Simulation summary

TmAgTe2 (space group #156), element: Te by r2SCAN+rVV10, harmonic => lowest Γ-point optical phonon frequency (r2SCAN, negative if imaginary) 54 cm^-1, highest optical phonon frequency at the Gamma point calculated with r2SCAN without LO/TO splitting 163 cm^-1, lowest r2SCAN vibrational frequency among modes that double the unit cell (negative for an imaginary mode) 14 cm^-1, phonon ω$_{min}$ (r2SCAN, negative if imaginary, else 0) 0 cm^-1, highest lattice vibrational frequency from the r2SCAN meta-GGA 175 cm^-1, average phonon frequency (r2SCAN) 94 cm^-1